Calculated properties

* (101)-oriented α-cristobalite SiO2 with 4.9 single surface silanol groups per square nanometer, etch step (*O)Si(OH)3 + HCOOH(g) → *OH + Si(OCHO)(OH)3(g) (HCOOH breaking the last Si-O back bond; once the site has reacted with 2 H2O), periodic slab with a lateral area of 1.63 nm²: r2SCAN+rVV10 (remark: charges from the smooth valence density) atoms-in-molecules charge on the reacting silicon atom in the transition structure 3.21 e, atoms-in-molecules charge on the reacting hydrogen atom in the transition structure 0.71 e